DFT results

ScTi3C4 (Pm-3m) by r2SCAN → net magnetization 0.00 μB per atom
Pt3ZrTi2S12 (P-31m) by r2SCAN+rVV10 → net magnetization 0.00 μB per atom
Hf3TcNi2Sb3 (P3m1) by r2SCAN → net magnetization 0.00 μB per atom
K2MgTa2O7 (R-3m) by r2SCAN → net magnetization 0.00 μB per atom
AuPbBi (I4mm) by r2SCAN+rVV10 → net magnetization 0.00 μB per atom
YbRu2SiP (I4mm) by r2SCAN (remark: the magnetic order is undecided) → net magnetization 0.06 μB per atom
Cd3ZnGe4O12 (R-3) by r2SCAN → net magnetization 0.00 μB per atom
Zr2TcH2 (I4/mmm) by r2SCAN → net magnetization 0.00 μB per atom